DFT results

LAK on r²SCAN geometries gives InP (F-43m) with Si on 3.7% of the In sites (7.3×10²⁰ cm⁻³) (periodic array of neutral dopants, at the undoped r2SCAN+rVV10 lattice, no spin-orbit coupling) (remark: not checked against measurements; the sampled k-points may miss some valleys) a Fermi energy above the conduction band edge for jellium doping of the pure host to the same electron density of 0.838 eV.